Computed values

## Sn$_3$GeSi$_8$ (space group Cm)
PET-OMAD-S (machine-learned potential) results
bulk modulus B$_0$: 69 GPa